Calculated properties

Within LDA, Pt2S2SeTe (space group Cm, No. 8) (-3% [100] uniaxial strain, lateral dimensions fixed) is found to have an avg. NN distance r_NN of 2.443 angstrom, a min. Te–1NN distance of 2.612 angstrom and a maximum first-shell bond length around tellurium of 2.632 angstrom. In6GaTe6Se (space group R3m, No. 160) (ε_biax = -1% in the (0001) plane) was studied in PBEsol, where its a-axis lattice constant equals 4.247 angstrom, its c-axis length equals 74.43 angstrom, its ρ_calc equals 6.871 g/cc, its avg. NN distance r_NN equals 3.005 angstrom, its min. Se–1NN distance equals 2.867 angstrom and its maximum first-shell bond length around selenium equals 2.878 angstrom.